{"formula": "C4Si3Ti (010)", "sg": "Cm", "case": "thickness t = 7.8 Å", "xc": "HSEsol", "theoretical band-gap energy [eV]": 1.82}
{"formula": "AuCoCuSn3 (10-10)", "sg": "P-3m1", "case": "thickness t = 10.6 Å", "xc": "r2SCAN+rVV10", "vacuum work function [eV]": 4.48}
{"formula": "BeZnS2", "sg": "Cm", "case": "(11-20) surface, 7.2 Å film", "xc": "WC", "theoretical minimum direct band gap [eV]": 3.270}
{"formula": "Al3Ru6Ta2Ti", "sg": "P-3m1", "case": "neutral ruthenium monovacancy (V_Ru) (next to 4 Al, 1 Ta and 3 Ti), supercell size: 36 atoms, reference: pure elements", "xc": "MACE-MPA-0 (machine-learned potential)", "formation enthalpy [eV]": 2.67}
{"formula": "Ca2O6PbZr", "sg": "R3", "case": "sulfur incorporated on the oxygen sublattice (S_O) (site 1 of 2), 1 out of 24", "xc": "hybrid DFT (HSE06)", "theoretical largest energy gap near the Fermi level [eV]": 3.147, "theoretical HOMO-LUMO energy gap ΔEHL [eV]": 3.147}
{"formula": "ZnHfN2", "sg": "P3m1", "case": "(11-20) surface, 9.7 Å film", "xc": "DFT (r2SCAN)", "surface formation energy [J/m2]": 1.69}
{"formula": "AsBaO6V (11-20)", "sg": "P312", "case": "thickness t = 7.5 Å", "xc": "HISS", "theoretical minimum direct band gap [eV]": 4.005}
{"formula": "Ag2Pt3 (10-11)", "sg": "R-3m", "case": "thickness t = 4.8 Å", "xc": "r2SCAN+SOC", "vacuum work function [eV]": 5.16}